cubic molybdenum in #229, free-standing [111] NW (diameter 0.6 nm), 5 atoms/cell
functional: DFT-r2SCAN
broken-bond fraction of the ideal bulk-truncated structure (bulk bonds ≤ 3.28 Å): 46 %
proportion of under-coordinated atoms in the unrelaxed, as-cut geometry: 100 %

amorphous In-Ga-Zn-O (In:Ga:Zn = 1:2:1), O atom (neighbours Ga at 1.84 Å (which has 4 O), Ga at 1.85 Å (4 O), Zn at 1.99 Å (4 O)), defect-free, melt-quenched sample 1
functional: HSE06 ΔSCF on r2SCAN geometries
remark: not checked against measurements; a learned potential made the glass
core-electron binding energy shift ΔCEBE of O 1s from the O mean in the defect-free film: 0.21 eV

rhombohedral PZT 50/50 in #160, S substitutional on O, site 9b, coordination Ti ×1, Zr ×1, d_avg = 2.05 Å, growth conditions minimizing the defect's E_form, μ_S − μ_S(element) = -0.92 eV, μ_O − μ_O(element) = -2.09 eV
functional: r2SCAN with HSE06 band edges
remark: not checked against measurements
E_form at the VBM (q = +5): -3.77 eV
E_form at the VBM (q = +4): -1.88 eV
E_form at the VBM (q = +3): -0.55 eV
E_form at the VBM (q = +2): 0.21 eV
E_form at the VBM (q = +1): 1.51 eV
E_form at the VBM (q = 0): 2.30 eV

a-Al₂O₃ with a surface OH coverage of 7.2 per nm², reaction O-H* + MoOCl4 → O-MoOCl3* + HCl at a full inhibitor layer of butylphosphonic acid (bound by BuPO3H2 + OH* → PC4H10O3* + H2O; 5.4 per nm²), less one molecule per cell,, surface cell area 1.11 nm²
functional: r2SCAN+rVV10
remark: not checked against measurements; one patch of a glass that a learned potential made; the reference layer relaxed to a lower form; the slab has a lower form
reaction energy from the separated reactants to the separated products: 0.13 eV

the reaction CH2NH2* → CHNH2* + H* on Al/Ni-terminated NiAl(110)
functional: rev-vdW-DF2
remark: not checked against measurements
ΔrE for separately adsorbed species: 0.24 eV

β-Si3N4 in P63/m, P on Si's site, net spin 1 μB at charge 0 and 0 μB at charge -1, in a metastable form at charge 0
functional: HSE06 + one-dimensional multiphonon theory
remark: one charge is never the lowest (negative U); it has rearranged away from the named sites; the carrier changes its orbital on the way; one vibration describes it poorly; near or past the s-wave limit, so it only shows fast capture; such values missed their lab check badly, and real capture can be far faster
direct NMP electron capture cross section, 300 K, charge state 0: 6.1e-14 cm²
direct NMP electron capture cross section, 150 K, charge state 0: 8.1e-14 cm²
direct NMP electron capture cross section, 450 K, charge state 0: 5.6e-14 cm²
electron capture coefficient Cn at room temperature by direct multiphonon capture, initial charge state 0: 8.5e-07 cm³/s
local Arrhenius activation energy of the electron-capture cross-section σn at about 300 K, trap charge 0 before capture: -0.01 eV

monoclinic hafnium dioxide, Si substitutional on Hf adjacent to the N interstitial, charge 0, spin 1/2, about C1 symmetry, nucleus: N with 1 O at 1.33 Å, 1 Si at 1.87 Å and 2 Hf at 2.32 to 2.77 Å, part of the defect and with the most spin
functional: PBEsol on HSE06 geometries
remark: this charge is never the stable one
¹⁴N isotropic hyperfine coupling constant: 17.4 MHz
axial part b of the ¹⁴N hyperfine interaction (A∥ = a_iso + 2b): 33.0 MHz
¹⁴N quadrupole coupling constant e²qQ/h: -4.82 MHz
spin density integrated over the atom's Voronoi cell: 0.642 electrons

amorphous In-Ga-Zn oxide (In:Ga:Zn = 3:2:1), Zn atom (bonded to 4 O; 3.43 Å from the defect) at an O vacancy holding two H (charge +2; as one H on metal and a hydroxyl; the missing O was bonded to 2 In and 1 Zn; nearest metals In at 1.9 Å, Zn at 2.3 Å, In at 2.6 Å, Ga at 2.9 Å and Ga at 3.3 Å)
functional: DFT-r2SCAN
remark: such values missed their lab check; a learned potential made the glass
C_Q (e²qQ/h) of ⁶⁷Zn: 29.4 MHz
asymmetry ηQ of the quadrupole coupling tensor: 0.60

reaction of OH⁻ with Ge(GeH₃)₂F-H (a germanium cluster model) in water that breaks the Ge–H bond, with 3 extra explicit water molecules and 1 M etchant, via an associative route other than the lowest route identified
functional: ωB97M-V/SMD//B3LYP-D4
remark: this method missed its lab check; ωB97M-V's barriers for Ge and SiGe are far above those from measured etch rates
Gibbs free energy barrier at 25 °C (largest rise from the reactants or any preceding minimum): 102.6 kJ mol⁻¹

gaseous SiEt3Cl⁺, doublet, cation of: chlorotriethylsilane
functional: ωB97X-D3(BJ)
Si Hirshfeld charge: 0.47 e
least positive Hirshfeld charge on one ethyl ligand: 0.08 e
most positive Hirshfeld charge on one ethyl ligand: 0.38 e
Cl Hirshfeld charge: -0.01 e
Hirshfeld spin population on the Si atom: 0.16
lowest Hirshfeld spin population on one ethyl ligand: 0.06

gaseous SiFBr2I, name: dibromofluoroiodosilane
functional: CCSD(T)//ωB97X-D3(BJ)
remark: not checked against measurements
EA_adiab: 1.25 eV
anion VDE: 2.66 eV

amorphous SiO2 with 4.1 OH per nm², Mo(CO)6 adsorbed on a full inhibitor layer of butyl(dimethylamino)dimethylsilane (bound by SiMe2(nBu)(NMe2) + H* → SiC6H15* + C2H7N; 2.1 per nm²), less one molecule per cell,, 1.45 nm² cell, gas at 10 Pa
functional: transition-state theory on optB88-vdW//r2SCAN+rVV10
remark: not checked against measurements; one patch of a glass that a learned potential made; the slab has a lower form; with estimated vibrations
log₁₀ of the equilibrium fractional surface coverage of the undissociated molecule at 250 °C, reactions excluded: -6.0

reaction Me-amd* → CH3NC(CH3)NCH2* + H* on Ru/Si-terminated CsCl-type RuSi(110), Me-amd: N,N'-dimethylacetamidinate
functional: RPBE//rev-vdW-DF2
remark: not checked against measurements
ΔrE for separately adsorbed species: 0.47 eV

bromine–indium neutral-atom pair in isolation, lowest-energy state found, with respect to the isolated atoms
functional: scalar-relativistic PBE0
remark: not checked against measurements
E_int at R = 0.7 Å: 848.5 eV
E_int at R = 0.8 Å: 519.5 eV
E_int at R = 0.9 Å: 317.1 eV
E_int at R = 1 Å: 196.7 eV
E_int at R = 1.1 Å: 125.0 eV
E_int at R = 1.2 Å: 81.10 eV

reaction NbH3Cp2* → NbH3(cyclo[CCHCHCHCH])(Cp)* + H* on Si-terminated NbSi2(10-12)
functional: rev-vdW-DF2
remark: this method missed its lab check; the barrier may be far too high, as the path may not begin at the reactant's lowest pose
barrier height from the adsorbed reactant to the transition state: 0.33 eV
energy of the activated complex relative to the reactant in the gas phase: -1.18 eV

the first intermediate in the aqueous cleavage of the Ge-O bond of Ge(OH)2F-OSiH3 (a cluster model of SiGe's oxide) by HF with H3O⁺, 3 further explicit waters, etchant at 1 mol/L, its parts already together, associative path; at this point: adduct
functional: ωB97M-V/SMD//B3LYP-D4
Ge(central)–O(leaving) Wiberg index: 0.64
intrinsic atomic orbital (IAO) charge on the Ge center: 1.82 e
net atomic charge of the leaving O from IAO population analysis: -0.95 e